Calculated properties

compound; symmetry; case; method; result
Co1 Ni2 Sn6; No. 71; -; PBEsol; V/N 19 Å³/atom
NaMgHBr2; Pmmm; at 1 GPa; PBE+D3(BJ); theoretical minimum direct band gap 4.086 eV
ordered Ta0.5Nb0.5P; No. 44; -; RPBE; enthalpy of formation -1.0 eV atom⁻¹
Tl3AsS3; R3m; +2% biaxial strain in the (11-20) plane, other dimensions held; HSE06@PBE; theoretical minimum direct band gap 1.502 eV